{"compound": "MgCu2-type ZrW2", "method": "PET-OMAD-S (machine-learned potential)", "remark": "without LO-TO splitting", "highest Γ-point phonon frequency [1/cm]": 261}